First-principles data

A surface Si atom (bonded to 3 N, and to C of the adsorbate; 2.4 Å below the adsorbate-free surface's top heavy atom) beside reacted CO (inserted into a surface Si-N bond) on a-Si₃N₄ with 4.3 NH₂/nm² and 4.3 NH/nm² (coverage 0.86 per nm²) was studied in r2SCAN+rVV10 (remark: one small patch, and a learned potential made the glass; the surface is metastable, as it has a lower form; other products may be lower), where its shortest bond length Si-N equals 1.69 Å, its longest bond length Si-N equals 1.72 Å and its bond length Si-C (to the adsorbate) equals 1.91 Å.
Within optB88-vdW//r2SCAN+rVV10, the reaction APTES → C9H22NO3Si* + H* (by C-H scission; APTES = (3-aminopropyl)triethoxysilane) on clean (0001) facet of Ru (1.01 nm² cell) (remark: r2SCAN+rVV10 missed its lab check on barriers; crowded by its periodic images) is found to have an activation barrier (from the adsorbed state) of 0.57 eV and a transition-state energy (relative to the separated reactants) of -1.68 eV.